With B2GP-PLYP-D3(BJ)//ωB97X-D3(BJ), we obtain for the gas-phase dissociative ionization e⁻ + HNiPr2 → NHiPr + iPr⁺ + 2 e⁻ (parent molecule: diisopropylamine) (remark: this method's mean absolute error is over its lab check's limit) a minimum energy thermochemically required for the reaction at 0 K of 10.66 eV. Calculations on the gas-phase ion-pair formation e⁻ + InMe2(NMe2) → InMe2⁺ + NMe2⁻ + e⁻ with r2SCAN-D4//ωB97X-D3(BJ) (remark: not checked against measurements) yield a minimum energy thermochemically required for the reaction at 0 K of 7.92 eV.